- CaCr2Cl6 (P-1): r²SCAN+rVV10 atomic volume 24.2 Å3/atom
- Pt3Au (R-3m): r2SCAN meta-GGA atomic volume 15.8 Å3/atom
- lutetium cadmium tin oxide Lu2CdSnO6 (Pm, #6): r²SCANh atomic volume 12.6 Å3/atom
- Ti2BS (R-3m, #166): r2SCAN meta-GGA atomic volume 13.4 Å3/atom
- ZnCaOS (P6_3mc, #186): HSE06 hybrid DFT atomic volume 17.5 Å3/atom
- HfPd intermetallic (Cmcm, #63): DFT (PBE) atomic volume 18.8 Å3/atom
- W2TcIr intermetallic (Pmm2, #25): r2SCAN meta-GGA atomic volume 15.0 Å3/atom
- lithium magnesium silicide LiMg2Si (Cmcm, #63): DFT (PBE) atomic volume 20.5 Å3/atom